Simulation summary

HfN (hafnium nitride) (Fm-3m), Pt substitutional on Hf (PtHf) by optB86b-vdW on r2SCAN geometries (remark: not checked against measurements) → E_sol(Pt), μ_Pt = E_bulk(Pt), μ_Hf = E_bulk(Hf) 5.00 eV
low-density a-InGaZnO4 (ρ = 4.75 g/cm³), Zn atom (neighbours O at 1.89, 1.94, 1.96 and 2.07 Å; nearest metal In at 3.05 Å; 4.71 Å from the defect) at an O vacancy (charge +1; the missing O was bonded to 2 In and 1 Ga; nearest metals Ga at 1.8 Å, In at 2.1 Å, Zn at 3.3 Å, In at 3.5 Å and In at 3.7 Å) by LAK on r2SCAN geometries (remark: a learned potential made the glass; this form is never the stable one in HSE06) → s-orbital spin population in the atom's PAW sphere 0.003 electrons, α minus β p-electron population in the atom's PAW sphere 0.002 electrons, d-orbital spin population in the atom's PAW sphere 0.002 electrons
oxygen vacancy with incorporated hydrogen near the interface between amorphous HfO2 and the amorphous In3GaZn2O8 beneath it, 0.0 Å from interface 2 on the amorphous HfO2 side by TASK (remark: one site in one model; the glass itself may hold the carrier; the passivant doesn't stay bonded at the defect; includes a wider rearrangement of the stack; the same calculation in HSE06 missed its lab check) → (+3/+1) charge transition level above the VBM of amorphous In3GaZn2O8 2.00 eV
Si-terminated (021) surface of C49-TiSi2 containing one N-on-Ti point defect at a depth of 4.2 Å, axes a < c < b, N relaxes off the site by BEEF-vdW on rescaled rev-vdW-DF2 geometries (remark: the same calculation in rev-vdW-DF2 missed its lab check on pure metals; the real surface would probably be partly covered by its own adatoms) → E_form(N_Ti) with respect to NH3(g) − 3/2 H2(g) and solid Ti 3.65 eV, seg. energy (ref. like site at depth 4.5 Å, negative favors this site) -0.32 eV
an adlayer of C2H5 on Ni(111), 0.85 nm² cell by r2SCAN+rVV10//rev-vdW-DF2 (remark: not checked against measurements) → adlayer formation energy per adsorbate at 1.2/nm², with gaseous CH4 and H2 as reference states 1.05 eV, adlayer formation energy per adsorbate at 2.4/nm², with gaseous CH4 and H2 as reference states 1.06 eV, adlayer formation energy per adsorbate at 3.5/nm², with gaseous CH4 and H2 as reference states 1.07 eV, adlayer formation energy per adsorbate at 4.7/nm², with gaseous CH4 and H2 as reference states 1.06 eV, adlayer formation energy per adsorbate at 5.9/nm², with gaseous CH4 and H2 as reference states 1.25 eV, adlayer formation energy per adsorbate at 7.1/nm², with gaseous CH4 and H2 as reference states 1.35 eV
Ta at the Σ17 (530)[001] symmetric tilt boundary in bcc Mo, one solute per 0.87 nm² of boundary area by RPBE (remark: only its sign in r2SCAN was checked against measurements) → Rice-Wang change in work of separation per solute atom, solute left in its as-cleaved position (negative if embrittling) 0.16 eV
interstitial tellurium within the layer of free-standing single-layer 2H-WTe2 by r2SCAN+rVV10 (remark: such values missed their lab check) → trap level Et − Ev (+2/+1) -0.27 eV, trap depth Ec − Et (+2/+1) 1.45 eV, ε(+2/+1) − E_vac -5.15 eV
a-HfO2 (6.7 OH/nm²), reaction O-H* + GaMe3 → O-GaMe2* + CH4 (GaMe3 = trimethylgallium), lateral cell area 1.19 nm², under 10 Pa of gas by transition-state theory on rev-vdW-DF2//r2SCAN+rVV10 (remark: this method missed its lab check on sticking probabilities; one patch of a glass that a learned potential made) → log10 of net reaction events per site per second at 150 °C, disregarding competing reactions 3.5, log10 of net reaction events per site per second at 250 °C, disregarding competing reactions 2.5, log10 of net reaction events per site per second at 350 °C, disregarding competing reactions 1.8, log10 of net reaction events per site per second at 450 °C, disregarding competing reactions 1.4
cubic BAs (F-43m), N migration by the interstitial mechanism, path: the lowest for long-range travel, charge -1 by HSE06 (remark: a rival form or path lies close; not checked against measurements) → lowest eigenvalue of the saddle-point elastic dipole tensor relative to the orientation-averaged ground state (positive for lattice expansion) -9.3 eV, intermediate principal value of the saddle-point elastic dipole tensor relative to the orientation-averaged ground state (positive = expansive) -0.2 eV, maximum eigenvalue of the elastic dipole difference P_saddle − ⟨Pgs⟩, with ⟨ ⟩ the average over orientations (positive = expansive) 12.3 eV
iPr-amd adsorbed on Al/Ni-terminated NiAl(110), iPr-amd: N,N'-diisopropylacetamidinate by rev-vdW-DF2 (remark: this method missed its lab check) → formation energy E_f with respect to gaseous CH4, NH3 and H2 5.40 eV
H-terminated Si(100)-(2×1), one H per surface dimer atom, reaction Ru(PhEt)(Et-chd) → Ru(PhEt)* + Et-chd (Ru(PhEt)(Et-chd) = (1-ethyl-1,4-cyclohexadiene)(ethylbenzene)ruthenium), 1.18 nm² supercell by rev-vdW-DF2//r2SCAN+rVV10 (remark: r2SCAN+rVV10 missed its lab check on barriers; a lower path may exist; from a constrained structure, not a true saddle) → activation barrier relative to the adsorbed state 0.47 eV, apparent barrier (transition state vs. separated reactants) -0.15 eV
amorphous indium zinc oxide with an atomic In:Zn ratio of 5:1, O atom (bonded to 3 In at 2.05 to 2.14 Å), pristine, quenched model 2 by HSE06 on r2SCAN geometries (remark: such values missed their lab check; a learned potential made the glass) → NQCC C_Q for ¹⁷O 5.47 MHz
the fcc Cu(111) / 3 H atoms per nm² / fcc Cu(111) junction, listed from the bottom up, close-packed rows parallel, the two leads aligned by r²SCAN (remark: an idealized interface) → mean Bader charge of the interlayer's H atoms -0.28 e, smallest distance between an hydrogen atom and any copper atom 1.82 Å
reaction WF4Cl2⁺(g) → WF3Cl2(g) + F⁺(g) by ωB97M-V//ωB97X-D3(BJ) (remark: not checked against measurements) → dissociation energy at 0 K 10.48 eV
shorted FeCAP made of (001)-oriented Pca21 Hf0.5Zr0.5O2 and W(110) electrodes, 8 cation planes thick, ordered alloy, bcc W strained to fit the film, abrupt single-domain model, polarization counted from cubic fluorite, with 1 O added for each outermost cation at its top interface, polarized away from the top interface, planes counted from the interface that the polarization points away from by r2SCAN+rVV10 (remark: not checked against measurements) → DOS at the Fermi level in cation layer 7 0.0084 per eV per cation, DOS at the Fermi level in cation layer 8 0.22 per eV per cation
SiHCl adsorbed on the W(110) surface by rev-vdW-DF2 (remark: some starts fell apart, so it may be short-lived) → shortest Si-W distance (adsorbate Si, surface W) 2.46 Å, shortest H-W distance (adsorbate H, surface W) 1.83 Å, intramolecular Si–H bond length of the adsorbed species 1.74 Å, intramolecular Si–Cl bond length of the adsorbed species 2.07 Å